crystal & space group & system & experimental value & functional & remark & result \\
\hline
R-niobia & - & Se-on-O substitution (Se_O) (next to 3 Nb), 1 out of 30 & undoped Nb2O5 (amorphous): band gap = 3.4 eV & hybrid DFT (HSE06) & - & calculated largest gap near EF 2.929 eV; calculated HOMO-LUMO energy gap ΔEHL 2.929 eV \\
NiTa2O6 & P42/mnm & Sb substituting for Ta, 1 in 8 & - & hybrid DFT (HSE06) & - & calculated largest gap near EF 4.468 eV; calculated HOMO-LUMO energy gap ΔEHL 4.468 eV; net μ_spin per cell 8 Bohr magnetons; highest spin moment of any atom 1.760 Bohr magnetons \\
Sc₃Al₃N₂O₆ & C2/m & neutral Sc vacancy (V_Sc) (6-fold site), 28-atom host supercell & - & hybrid DFT (HSE06) & - & calculated largest gap near EF 1.324 eV; calculated HOMO-LUMO energy gap ΔEHL 0.994 eV; net μ_spin per cell 3 Bohr magnetons; highest spin moment of any atom 0.681 Bohr magnetons \\
6H-zinc(II) sulfide & - & Pd-on-Zn substitution (Pd_Zn) (site 3 of 3), 1 out of 18 & undoped ZnS (6H, P63mc): band gap = 3.84 eV & hybrid DFT (HSE06) & doubtful: the moment doesn't fit the electron count, so bands are partly filled on this k-mesh & calculated largest gap near EF 1.475 eV; calculated HOMO-LUMO energy gap ΔEHL 0.000 eV; net μ_spin per cell 1 Bohr magnetons; highest spin moment of any atom 0.580 Bohr magnetons \\
Ti₃Si₅C₈ & R3m & - & - & AK13 & - & calculated largest gap near EF 1.463 eV; calculated HOMO-LUMO energy gap ΔEHL 1.463 eV \\
Ga₃Al₅As₈ & Pm & neutral As vacancy (V_As) (site 3 of 8), 32-atom host supercell & - & CAM-B3LYP & doubtful & calculated largest gap near EF 1.879 eV \\
Ba₂LaNbO₆ & C2/m & - & - & HSE12s & - & calculated largest gap near EF 4.803 eV; calculated HOMO-LUMO energy gap ΔEHL 4.803 eV \\
K₃Ag₃Os₃I₂Cl₁₆ & P1 & distant dopant pair & - & hybrid DFT (HSE06) & doubtful & calculated largest gap near EF 1.238 eV \\
mercury(II) telluride & P3₂21 & Ge-on-Hg substitution (Ge_Hg), 1 out of 12 & undoped HgTe (F-43m): band gap = 0.0 eV (300 K) & hybrid DFT (HSE06) & - & calculated largest gap near EF 1.177 eV; calculated HOMO-LUMO energy gap ΔEHL 1.177 eV \\
magnesium carbodiimide & P6₃/mmc & B-on-C substitution (B_C), B doping level: 12.5% & - & hybrid DFT (HSE06) & - & calculated largest gap near EF 4.361 eV; calculated HOMO-LUMO energy gap ΔEHL 0.000 eV; net μ_spin per cell 1 Bohr magnetons; highest spin moment of any atom 0.199 Bohr magnetons \\
AlSb & F-43m & - & band gap = 1.6 eV (sphalerite, 298 K) & hybrid DFT (HSE06) & - & calculated largest gap near EF 1.847 eV; calculated HOMO-LUMO energy gap ΔEHL 1.847 eV \\
MgMnC2O6 & R-3 & - & - & B3LYP & - & calculated largest gap near EF 5.380 eV; calculated HOMO-LUMO energy gap ΔEHL 5.380 eV; highest spin moment of any atom 4.592 Bohr magnetons \\
Y₂OS₂ & P2₁/c & Se-on-S substitution (Se_S) (5-fold site), 1 out of 16 & - & DFT-PBEsol & - & calculated largest gap near EF 2.366 eV; calculated HOMO-LUMO energy gap ΔEHL 2.366 eV \\
Ba₂SrO₃ & Immm & Br-on-O substitution (Br_O) (site 2 of 2), Br doping level: 16.7% & - & DFT (r2SCAN) & - & calculated largest gap near EF 2.879 eV; calculated HOMO-LUMO energy gap ΔEHL 0.000 eV \\
Mo5S3Se7 & Cm & neutral Se interstitial, 45-atom cell & - & r²SCAN+D3(BJ) & - & calculated largest gap near EF 0.901 eV; calculated HOMO-LUMO energy gap ΔEHL 0.901 eV \\
Ga₆AlAs₇ & R3 & neutral As vacancy (V_As) (site 1 of 3), 42-atom host supercell & - & hybrid DFT (HSE06) & doubtful & calculated largest gap near EF 0.954 eV; net μ_spin per cell 0.500 Bohr magnetons; highest spin moment of any atom 0.049 Bohr magnetons \\